DFT results

[LDA on rescaled PBEsol geometries] cubic titanium nitride [Fm-3m], open step (edge ∥ [11-2]) on the (111) surface (N termination), unreconstructed, one layer high, from the vicinal (243) surface with terraces 8.9 Å wide, second lowest-energy edge termination in PBEsol at midway chemical potentials, whose least coordinated atom is N with 2 neighbours, stoichiometric (remark: the same calculation in r2SCAN+rVV10 missed its lab check; may include a rearrangement that the flat terrace's cell can't make; the unreconstructed terrace may be unstable against steps): step energy per repeat unit along the edge = 1029 meV, E_step per unit length = 201.0 meV/Å